Computed values

- ZrHg3Se2Cl6 (P2_1/c, #14): r2SCAN+rVV10 with independent particles and HSE06's gap high-frequency dielectric constant ε_∞ in the independent-particle approximation 4.84, reciprocal dispersive power 15.5, difference in optical absorption threshold between polarizations 0.05 eV, absorption coefficient at 589 nm 0.00 per μm
- Ca(ClO2)2 (calcium chlorite) (C2, #5): HSE06, on the structure from r2SCAN, of the electrons alone, at long wavelengths birefringence at the HSE06 level 0.199, refractive index n (HSE06) 1.591